{"formula": "Co1 Ni1 Ti2", "sg": "#123", "xc": "r2SCAN", "ρ [g cm⁻³]": 6.63, "energy relative to the most stable decomposition products [meV per atom]": 39, "cohesive energy [eV atom⁻¹]": 5.05, "DOS at the Fermi level [per eV per atom]": 0.87}
{"formula": "Ba1 Rh3 Si2", "sg": "#74", "xc": "r2SCAN", "average energy of a set of vacancies [eV]": 1.44}
{"formula": "ordered CdSe0.2S0.8", "sg": "#160", "case": "N incorporated on the Se sublattice (N_{Se})", "xc": "r2SCAN+rVV10, against HSE06's band edges", "acceptor ionization energy ΔEA from the valence band edge [eV]": 0.51, "depth ΔE of the deepest defect level from the closer of Ec and Ev [eV]": 0.51}
{"formula": "Ag1 Eu1 Mg2 (130) surface", "sg": "#63", "xc": "r2SCAN", "surface energy [J/m²]": 0.76}
{"formula": "Mg3 Pd4 Si1", "sg": "#123", "xc": "r2SCAN+rVV10", "average volume per atom [A^3/atom]": 15.1}
{"formula": "Cu4 Pt5", "sg": "#139", "xc": "r2SCAN", "formation energy from the elements [eV atom⁻¹]": -0.12}
{"formula": "NaScP2O7", "sg": "P21/c", "xc": "r2SCAN+rVV10", "formation energy from the elements [eV atom⁻¹]": -2.88}
{"formula": "Tl2ZnSiTe4", "sg": "I-42m", "xc": "r2SCAN", "magnetization M [μB per atom]": 0.00}